The initial uptake of MoCl5 after the inhibitor (dimethylamino)trimethylsilane (100 Pa; a full layer wherever it stays) on bare Mo(110) vs. amorphous Si3N4 (4.3 nm⁻² NH2, 4.3 nm⁻² NH) (precursor at 10 Pa) was studied in transition-state theory on r²SCAN+rVV10 (no better than guessing on published processes) (remark: this method missed its lab check on sticking probabilities; first steps on ideal surfaces, not a film's selectivity; one patch of a glass that a learned potential made; the slab has a lower form; this approach missed its lab check on selectivity; uptake on Mo(110) may be too high; uptake on Si3N4 may be too high), where its base-10 logarithm of the uptake rate on Mo(110) relative to Si3N4 at 250 °C equals 0.0, its base-10 logarithm of the uptake rate on Mo(110) relative to Si3N4 at 400 °C equals 0.1 and its base-10 logarithm of the uptake rate on Mo(110) relative to Si3N4 at 550 °C equals 0.5.